Simulation summary

the surface reaction MoO₂F₂* + Si* ⟶ MoO₂F* + SiF* on the Mo(110) slab was studied in optB88-vdW//rev-vdW-DF2 (remark: the same calculation in rev-vdW-DF2 missed its lab check), where its activation barrier from the separately adsorbed reactants equals 0.44 eV.

gaseous TiF(OH)2⁺ (singlet, cation of: fluorodihydroxotitanium) was studied in ωB97X-D3(BJ), where its Hirshfeld charge on the Ti atom equals 1.14 e, its Hirshfeld charge on the F atom equals -0.15 e and its Hirshfeld charge on each hydroxo ligand equals 0.00 e.

Within DFT (LDA), wurtzite GaN with Zn on 6.25% of the cation sites and Mo on 2.08% of the cation sites (stress-free, one quasi-random Ga44Zn3MoN48 cell) (remark: not checked against measurements) is found to have a static permittivity perpendicular to c (at fixed strain) of 10.53 and a static permittivity along c (at fixed strain) of 12.14.

Within transition-state theory on rev-vdW-DF2//r²SCAN+rVV10, the reaction [C4H9S]* + MoO2Cl2 → Cl* + [C4H9S]MoO2Cl* at a full inhibitor layer of butanethiol (bound by BuSH → C4H9S* + ½ H2; 5.7 per nm²) on bare Ru(0001) (1.57 nm² cell, gas at 10 Pa) (remark: not checked against measurements; from a constrained structure, not a true saddle; the top may be a constrained point on the way into the layer; with estimated vibrations) is found to have a log10 of the rate constant of the reaction from the adsorbed state in s⁻¹ (400 °C) of -9.2.

Within HSE06 on r²SCAN+rVV10 geometries, a free-standing (001) slab of monoclinic (P21/c) ZrO₂ with 6 cation layers (3 H₂O adsorbed on each surface per 27 Å² cell) (remark: not checked against measurements; some molecules are loosely bound and turn easily; sensitive to the arrangement of H) is found to have a magnitude of the difference between its faces' vacuum levels of 1.00 eV and a change in ionisation energy from the bare film (from the bulk band edge, mean of both faces) of -1.00 eV.

A nitrogen-for-selenium substitution (N_Se) in cristobalite-like GeSe₂ [I-42d] was studied in DD-RSH-CAM (remark: a charge may not be stable; a lower state may be missing; this method missed its lab check), where its transition level above valence band (+2/+1) equals 0.02 eV and its transition level below conduction band (+2/+1) equals 2.87 eV.

gaseous InH3(PH3)⁺ (doublet, in loosely held pieces, cation of: trihydrido(phosphine)indium) was studied in ωB97X-D3(BJ), where its zero-point energy equals 1.217 eV, its lowest harmonic wavenumber equals 53 cm-1 and its highest harmonic wavenumber equals 4282 cm-1.

Within RPBE//rev-vdW-DF2, O₂ on Si-terminated MnP-type RhSi(011), axes b < a < c (remark: the same calculation in rev-vdW-DF2 missed its lab check on binding energies) is found to have a harmonic free energy of adsorption at 10 Pa (200 °C) of -0.46 eV, a harmonic free energy of adsorption at 10 Pa (300 °C) of -0.22 eV and a harmonic free energy of adsorption at 10 Pa (400 °C) of 0.02 eV.